DFT results

[harmonic transition-state theory on optB88-vdW//rev-vdW-DF2] the reaction hfac* + H2O* → Hhfac* + OH* on Ir(100), Hhfac: hexafluoroacetylacetone (enol), hfac: hexafluoroacetylacetonate (remark: the same calculation in rev-vdW-DF2 missed its lab check on barriers): log10 of the reverse rate coefficient in s⁻¹ per surface site at 300 °C, for unit coverages of the reacting species = 9.3
[harmonic transition-state theory on rev-vdW-DF2] SiH2I2* → SiH2I* + I* on O-precovered, Si-terminated tetragonal WSi2(112) (12.9 O/nm²), in-plane cell area 1.24 nm² (remark: this method missed its lab check on clean surfaces' barriers; the surface itself rearranges; may include a further rebuilding of the surface; only an estimate, as no saddle converged): log10 of the reverse rate coefficient in s⁻¹ per surface site at 300 °C, for unit coverages of the reacting species = -1.2, log10 of the probability of reaction per impinging gas molecule at 300 °C, provided the layer does not block it = -11.3
[harmonic transition-state theory on optB88-vdW//rev-vdW-DF2] the reaction MoCp(CO)(NO)* → MoCp(NO)* + CO* on Mo(111) (remark: the same calculation in rev-vdW-DF2 missed its lab check on barriers; further bonds break past the saddle): log10 of the reverse rate coefficient in s⁻¹ per surface site at 300 °C, for unit coverages of the reacting species = 12.1
[harmonic transition-state theory on r2SCAN+rVV10//rev-vdW-DF2] the reaction Si3H8* → SiH3SiH2* + SiH3* on Si-terminated PtSi(011) (axes b < a < c) precovered with 4.4 PF3 per nm², 1.58 nm² cell (remark: the same calculation in rev-vdW-DF2 missed its lab check on clean surfaces' barriers; the surface itself rearranges; the layer rearranges into a higher form than its reference, and a lower one may exist; an adsorbed state may be short-lived; the layer rearranges into a lower form than its reference; the layer has a lower arrangement that the search missed; the search may have missed a lower arrangement of the layer; only an estimate, as no saddle converged; may be too fast, as any rise to the separated fragments isn't counted): log10 of the reverse rate coefficient in s⁻¹ per surface site at 300 °C, for unit coverages of the reacting species = 4.0
[harmonic transition-state theory on r2SCAN+rVV10//rev-vdW-DF2] MoF* → Mo* + F* on Si-terminated Mo3Si(110) with 14.8 Si/nm² preadsorbed, in-plane cell area 1.35 nm² (remark: the same calculation in rev-vdW-DF2 missed its lab check on clean surfaces' barriers; the surface itself rearranges; the layer rearranges into a higher form than its reference, and a lower one may exist; an adsorbed state may be short-lived; the layer has a lower arrangement that the search missed; the barrier may be too high, as the path starts above the reactants' lowest state; the saddle has no imaginary mode on a rigid slab; a lower path, on which other bonds change too, may exist): log10 of the reverse rate coefficient in s⁻¹ per surface site at 300 °C, for unit coverages of the reacting species = 7.2
[harmonic transition-state theory on rev-vdW-DF2] surface reaction SiHCl3_ad → SiHCl2_ad + Cl_ad on Si-terminated TaSi2(10-12) in the presence of 7.9 coadsorbed Br per nm², in-plane cell area 1.53 nm² (remark: this method missed its lab check on clean surfaces' barriers; the surface itself rearranges; the layer rearranges into a lower form than its reference; the layer rearranges into a higher form than its reference, and a lower one may exist; the layer has a lower arrangement that the search missed; may include a further rebuilding of the surface; only an estimate, as no saddle converged): log10 of the reverse rate coefficient in s⁻¹ per surface site at 300 °C, for unit coverages of the reacting species = 1.7
[harmonic transition-state theory on RPBE//rev-vdW-DF2] reaction Rh(cod)(Cp)* + O* → Rh(cod)* + cyclo[CH(O)CHCHCHCH]* on Rh(211), cod: 1,5-cyclooctadiene (remark: only an estimate, as no saddle converged): log10 of the reverse rate coefficient in s⁻¹ per surface site at 300 °C, for unit coverages of the reacting species = -10.7
[harmonic transition-state theory on r2SCAN+rVV10//rev-vdW-DF2] the reaction MoH2(cyclo[CCHCHCHCH])(Cp)* → MoH2(Cp)* + cyclo[CCHCHCHCH]* on Mo/Si-terminated tetragonal MoSi2(110) (remark: the same calculation in rev-vdW-DF2 missed its lab check on barriers): log10 of the reverse rate coefficient in s⁻¹ per surface site at 300 °C, for unit coverages of the reacting species = 2.2
[harmonic transition-state theory on r2SCAN+rVV10//rev-vdW-DF2] reaction Ru(cymene)(chd)* → Ru(cyclo[CH2CHCHCHCHCH])(cymene)* + H* on Ru(0001), chd: 1,3-cyclohexadiene, cymene: p-cymene (remark: the same calculation in rev-vdW-DF2 missed its lab check on barriers; an adsorbate's ring lies on the surface, and has nearly left its metal): log10 of the reverse rate coefficient in s⁻¹ per surface site at 300 °C, for unit coverages of the reacting species = -20.2
[harmonic transition-state theory on rev-vdW-DF2] reaction H2* → 2 H* on Al/Sc-terminated Al3Sc(111) precovered with 16.4 Al per nm², in-plane cell area 1.16 nm² (remark: this method missed its lab check on clean surfaces' barriers; the surface itself rearranges): log10 of the reverse rate coefficient in s⁻¹ per surface site at 300 °C, for unit coverages of the reacting species = 0.4
[harmonic transition-state theory on RPBE//rev-vdW-DF2] the reaction SiH3SiH2* → SiH3* + SiH2* on Ni/Si-terminated NiSi(010) (axes b < a < c) (remark: a pose with a barely broken bond is lower; further bonds break past the saddle): log10 of the reverse rate coefficient in s⁻¹ per surface site at 300 °C, for unit coverages of the reacting species = 6.4
[harmonic transition-state theory on optB88-vdW//rev-vdW-DF2] the reaction Si3H8* + I* → SiH3SiH2SiH2* + HI* on Si-terminated Mo5Si3(110) (remark: the same calculation in rev-vdW-DF2 missed its lab check on barriers; a bond is so stretched that an adsorbate may be little more than its pieces; only an estimate, as no saddle converged; a reactant or product has no intact minimum): log10 of the reverse rate coefficient in s⁻¹ per surface site at 300 °C, for unit coverages of the reacting species = 12.0
[harmonic transition-state theory on rev-vdW-DF2] Co(tmeda)Cl2* + Al* -> Co(tmeda)Cl* + AlCl* on the (0001) surface of cobalt, tmeda: tetramethylethylenediamine (remark: this method missed its lab check on barriers; a pose with a barely broken bond is lower; only an estimate, as no saddle converged): log10 of the reverse rate coefficient in s⁻¹ per surface site at 300 °C, for unit coverages of the reacting species = 7.8
[harmonic transition-state theory on RPBE//rev-vdW-DF2] reaction Ir(C2H4)2(Cp)* → Ir(cyclo[CCHCHCHCH])(C2H4)2* + H* on Si-terminated IrSi(011) (axes b < a < c) (remark: an adsorbate's ring lies on the surface, and has nearly left its metal; the barrier may be far too high, as the path may not begin at the reactant's lowest pose): log10 of the reverse rate coefficient in s⁻¹ per surface site at 300 °C, for unit coverages of the reacting species = -2.7
[harmonic transition-state theory on RPBE//rev-vdW-DF2] the reaction SiH3CH3* → CH3* + SiH3* on Si-terminated CoSi2(111) precovered with 5.4 Co per nm², 1.12 nm² cell (remark: the program warned about an electronic state; only an estimate, as no saddle converged): log10 of the reverse rate coefficient in s⁻¹ per surface site at 300 °C, for unit coverages of the reacting species = 2.8
[harmonic transition-state theory on rev-vdW-DF2] adsorbed SiH2Cl2 → adsorbed SiH2Cl + adsorbed Cl on Co/Si-terminated CoSi(100) bearing 2.6 acac ligands per nm², 1.56 nm² cell, acac: acetylacetonate (remark: this method missed its lab check on clean surfaces' barriers; the barrier may be too low, as DFT didn't follow the whole path): log10 of the reverse rate coefficient in s⁻¹ per surface site at 300 °C, for unit coverages of the reacting species = 0.9, log10 of the probability of reaction per impinging gas molecule at 300 °C, provided the layer does not block it = -8.4
[harmonic transition-state theory on optB88-vdW//rev-vdW-DF2] the reaction SiH2Cl2* → SiHCl2* + H* on Si-terminated NbSi2(10-12) precovered with 3.9 N(CH3)2 per nm², 1.53 nm² cell (remark: the same calculation in rev-vdW-DF2 missed its lab check on clean surfaces' barriers; the surface itself rearranges; the layer rearranges into a higher form than its reference, and a lower one may exist; getting through the layer probably has a higher barrier): log10 of the reverse rate coefficient in s⁻¹ per surface site at 300 °C, for unit coverages of the reacting species = 10.1, log10 of the probability of reaction per impinging gas molecule at 300 °C, provided the layer does not block it = -2.8
[harmonic transition-state theory on r2SCAN+rVV10//rev-vdW-DF2] the reaction CH3C(CH2)CH3* → CH3C(CH2)CH2* + H* on Al/Cu-terminated θ-CuAl2(101) (remark: the same calculation in rev-vdW-DF2 missed its lab check on barriers; the surface itself rearranges): log10 of the reverse rate coefficient in s⁻¹ per surface site at 300 °C, for unit coverages of the reacting species = 7.4
[harmonic transition-state theory on RPBE//rev-vdW-DF2] reaction NiCl* → Ni* + Cl* on Ni-terminated δ-Ni2Si(100) (axes b < a < c) precovered with 15.3 Si per nm², in-plane cell area 1.05 nm² (remark: the barrier may be far too high, as the path may not begin at the reactant's lowest pose): log10 of the reverse rate coefficient in s⁻¹ per surface site at 300 °C, for unit coverages of the reacting species = 5.0
[harmonic transition-state theory on RPBE//rev-vdW-DF2] bond scission in SiBrCl3* yielding SiBrCl2* + Cl* on Si-terminated HfSi(210) (axes chosen so that b < c < a): log10 of the reverse rate coefficient in s⁻¹ per surface site at 300 °C, for unit coverages of the reacting species = -9.4, log10 of the reactive uptake coefficient per gas-surface collision at T = 300 °C = -10.2
[harmonic transition-state theory on r2SCAN+rVV10//rev-vdW-DF2] TiF4* + SiI3* → TiF3* + SiFI3* over Si/Ti-terminated C54 TiSi2(131), with the axes ordered a < b < c (remark: the same calculation in rev-vdW-DF2 missed its lab check on barriers; an adsorbate has partly split; close to its periodic image, so may depend on the cell's size; only an estimate, as no saddle converged): log10 of the reverse rate coefficient in s⁻¹ per surface site at 300 °C, for unit coverages of the reacting species = -0.4
[harmonic transition-state theory on rev-vdW-DF2] Si3H8* + I* → SiH3SiH2SiH2* + HI* step on Sc/Si-terminated ScSi(010) in the c < a < b axis setting (remark: this method missed its lab check on barriers; an adsorbate has partly split; the path's real top is probably higher; only an estimate, as no saddle converged): log10 of the reverse rate coefficient in s⁻¹ per surface site at 300 °C, for unit coverages of the reacting species = 8.3
[harmonic transition-state theory on optB88-vdW//rev-vdW-DF2] decomposition of adsorbed Ta(CH3)3(NH3)Cl2 to adsorbed Ta(CH3)3(NH2)Cl2 and adsorbed H on the nitrogen-terminated (10-11) face of ε-TaN (remark: the same calculation in rev-vdW-DF2 missed its lab check on barriers; a bond is so stretched that an adsorbate may be little more than its pieces; a pose with a barely broken bond is lower; the barrier may be far too high, as the path may not begin at the reactant's lowest pose; only an estimate, as no saddle converged; further bonds break past the saddle): log10 of the reverse rate coefficient in s⁻¹ per surface site at 300 °C, for unit coverages of the reacting species = -3.3
[harmonic transition-state theory on rev-vdW-DF2] the reaction SiH3Cl* → SiH3* + Cl* on Ru/Si-terminated CsCl-type RuSi(110) precovered with 14.4 Si per nm², 0.97 nm² cell (remark: this method missed its lab check on clean surfaces' barriers; the surface itself rearranges): log10 of the reverse rate coefficient in s⁻¹ per surface site at 300 °C, for unit coverages of the reacting species = -0.1
[harmonic transition-state theory on rev-vdW-DF2] AlH3(ads) → AlH2(ads) + H(ads) on the Pt(111) surface (remark: this method missed its lab check on barriers; a bond is so stretched that an adsorbate may be little more than its pieces): log10 of the reverse rate coefficient in s⁻¹ per surface site at 300 °C, for unit coverages of the reacting species = 9.6